Computed values

scalar-relativistic LDA predicts that an isolated pair of neutral V and Bi atoms (lowest electronic state found, head-on collision, by centre-of-mass energy) (remark: not checked against measurements) has a distance of closest approach (at 300 eV) of 0.897 Å, a distance of closest approach (at 1000 eV) of 0.655 Å and a distance of closest approach (at 3000 eV) of 0.470 Å.
PBE0-D3(BJ)//ωB97X-D3(BJ) gives the gas-phase ion-pair dissociation e⁻ + RhOF → RhO⁺ + F⁻ + e⁻ (remark: not checked against measurements) a thermochemical threshold energy at 0 K of 9.51 eV.